With DD-PBE0 on HSE06 geometries, we obtain for the O–Mg complex (O_i–Mg_Si) in beta-silicon nitride (charge -1, spin 1/2, about Cs symmetry, nucleus: N with 2 Si at 1.64 to 1.65 Å and 1 Mg at 1.91 Å, 3.89 Å from the atom with the most spin) a ¹⁴N Fermi contact hyperfine constant of 2.05 MHz, a nitrogen-14 anisotropic hyperfine parameter (A∥ − a)/2 of 0.68 MHz, a quadrupolar coupling constant CQ for nitrogen-14 of 1.61 MHz and a net unpaired spin inside the atomic Voronoi polyhedron of 0.011 electrons.
Calculations on an O atom (bonded to 3 In; 1.90 Å from the defect) at interstitial H (charge +1; as a hydroxyl; nearest metals Ga at 2.4 Å, In at 2.5 Å, In at 2.8 Å, In at 2.9 Å and In at 3.0 Å) in In-Ga-Zn oxide (amorphous, 3:2:1 metal atomic ratio) with LAK on r²SCAN geometries (remark: such values missed their lab check; a learned potential made the glass) yield a ¹⁷O quadrupole coupling C_Q (eQV_zz/h) of 3.31 MHz.
With PBEsol, we obtain for the band of the O-H stretch of OH bonded to Si (the higher in wavenumber of 2 such; one mode per cell) at the reacting site after the step O-SiMe3* + Si2Cl6 → O-Si(SiCl3)Cl2* + SiMe3Cl (earlier: SiMe3(NMe2) binds at O-H and loses NMe2 as HNMe2; SiCl3 = trichlorosilyl) on α-cristobalite SiO2(101) slab bearing 4.9 single silanols (≡Si-OH) per square nanometer of surface (1.6 nm² cell) (remark: not checked against measurements; the product may have lower forms) an out-of-plane IR intensity per cell of 74 km/mol.
Calculations on a shorted metal-ferroelectric-metal structure of Pca2_1 Hf0.5Zr0.5O2(001) with Ta-terminated TaN(111) as top and bottom electrodes (8 cation planes thick, ordered alloy, rock-salt TaN strained to fit the film, abrupt single-domain model, polarization counted from cubic fluorite, with 1/2 O removed and 1/2 F added for each outermost cation at its top interface) with PBEsol on r²SCAN+rVV10 geometries (remark: not checked against measurements; an electrode reconstructed) yield a ferroelectric modulation of the two-interface mean electron barrier (P↑ minus P↓) of -0.24 eV and an energy asymmetry between the polar states, E(Pup) − E(P_down) of -0.28 J/m2.
With r2SCAN, we obtain for GaP (F-43m) with Zn on 1.56% of the Ga sites (3.9×10²⁰ cm⁻³) (periodic array of neutral dopants, at the undoped r2SCAN lattice, no spin-orbit coupling) (remark: the same calculation in HSE06 missed its lab check) an optical (conductivity) effective mass of holes of 0.453 m_0 and a bare plasma frequency ωp of 1.08 eV.
Calculations on the reaction Sc-O + HF → Sc-F + H-O of one molecule with one Sc-O bond in glassy Sc2O3 (at one 2.11 Å bond picked for a low product, with the attacked Sc bonded to 6 O, and the leaving O to 4 Sc at angles of 101°, 104° and 113° to the bond) with r²SCAN+rVV10 (remark: this method missed its lab check on reaction energies; a learned potential made the glass; other bonds change too; the search is unsure in glasses with a metal; the molecule falls apart with no barrier; the attacked bond doesn't fully break) yield a ΔG of reaction at 25 °C, 1 bar per gas of -1.48 eV, a ΔG of reaction at 400 °C, 1 bar per gas of -0.91 eV and a ΔG of reaction at 900 °C, 1 bar per gas of -0.17 eV.
With harmonic transition-state theory on r²SCAN+rVV10//rev-vdW-DF2, we obtain for the reaction HCOOH* → CHOH* + O* on Mo(110) precovered with 7.1 CO per nm² (1.12 nm² cell) (remark: the same calculation in rev-vdW-DF2 missed its lab check on clean surfaces' barriers; the barrier may be far too high, as the top wasn't joined to the reactant; any barrier to entering the layer is left out; no saddle, as the path falls straight to the products) a common logarithm of the reaction probability per surface collision from the gas phase at 300 °C, layer blocking not included of 0.0.
With PBE0-D3(BJ)/SMD//B3LYP-D4 with 12 explicit outer waters, we obtain for the ligand-exchange equilibrium [Zr(OH)4(H2O)2] + C3H7NO3 ⇌ [Zr(C3H6NO3)(OH)3(H2O)2] + H2O in water (ligand, in any protonation state: L-serinate) (remark: not checked against measurements, and ωB97M-V/SMD's mean absolute error on binding constants is 2.5 log units) a logarithmic equilibrium constant log K at 25 °C of 1.8.
With detailed balance with unit sticking on r²SCAN+rVV10//rev-vdW-DF2, we obtain for Si/Ti-terminated Ti5Si3(0001) with adsorbed CH2CHCCH (remark: the same calculation in rev-vdW-DF2 missed its lab check on binding energies; run without spin, with rev-vdW-DF2's change with spin added; the program warned about an electronic state) a lg(k_des/s⁻¹) at T = 200 °C of -33.1, a lg(k_des/s⁻¹) at T = 300 °C of -24.0 and a lg(k_des/s⁻¹) at T = 400 °C of -17.6.
Calculations on Fe(C4H4O6)(H2O)3(aq) + H2O = Fe(C4H4O6)(OH)(H2O)3⁻ + H⁺ (ligand, in any protonation state: L-tartrate) with ωB97M-V/C-PCM//B3LYP-D4 with no outer waters and a literature proton hydration energy (remark: the same calculation in ωB97M-V/SMD missed its lab check) yield a −log₁₀ Ka (T = 25 °C) of 10.3.
Calculations on a Zn atom (bonded to 5 O; 3.75 Å from the defect) at an O vacancy with one H 4.1 Å away (charge -1; as H on metal; the missing O was bonded to 1 In and 3 Zn; the metals nearest to the vacant site are In at 1.4 Å, Zn at 1.8 Å, Zn at 2.1 Å, Zn at 2.7 Å and Zn at 3.3 Å) in a-InZnO (In:Zn = 1:3) with r2SCAN (remark: such values missed their lab check; a learned potential made the glass; it may ionize in a larger cell; metals trap two of the electrons, and in HSE06 such forms are almost never as stable as charge +1) yield a ⁶⁷Zn quadrupolar coupling constant C_Q of -12.2 MHz and an asymmetry parameter η of the electric field gradient tensor of 0.64.
Calculations on a Zn atom (bonded to 4 O; to 5 O without the defect; 3.25 Å from the defect) at interstitial H (charge -1; as a hydroxyl; nearest metals Zn at 2.7 Å, In at 2.7 Å, Zn at 2.8 Å, Zn at 3.1 Å and Zn at 3.1 Å) in amorphous In-Zn oxide (In:Zn = 1:2) with r2SCAN (remark: not checked against measurements; a learned potential made the glass; it may ionize in a larger cell; metals trap two of the electrons, and in HSE06 such forms are almost never as stable as charge +1; includes a lasting rearrangement of the glass; without the cell's charged background, about 0.2 eV higher per unit of positive charge; with the core hole its sign may differ) yield a Zn 1s BE shift (initial state only) vs. mean Zn BE of the defect-free film of 0.15 eV and an initial-state Zn 1s core-level binding energy shift relative to the same atom in the defect-free structure of 0.46 eV.